formula; symmetry; system; theory; E_form [eV]
Sb2Se; #164; neutral boron interstitial defect, 36-atom cell, Sb-rich; PET-OMat-S+D3(BJ) (machine-learned potential); 2.16
Cs2GeBr6; #225; neutral germanium vacancy, 36-atom cell, from the pure elements; r2SCAN+rVV10; 5.49